With SOGGA, we obtain for Al substituting for Ge (4-fold site) in Sr₂ScIr₄Ge₃ (P4̄m2, no. 115) (site fraction 1/12) a substitution energy of -0.1 eV.
With SevenNet-l3i5 (machine-learned potential), we obtain for ScTi₃Co₂Ni₆ (Cm, no. 8) a transverse speed of sound in a polycrystal of 2.908 km/s and an elastic Debye temperature of 417.4 K.
With DFT-HSE06, we obtain for the (001) surface of Pd5Se2 (C2/c) (8.2 Å film) a work function of 5.0 eV.
With HISS, we obtain for a neutral missing Ta atom in HfTa₂SnSe₈ (P2/m, no. 10) (36-site supercell) a density of states within about 0.4 eV of the Fermi level of 0.107 states/eV per atom.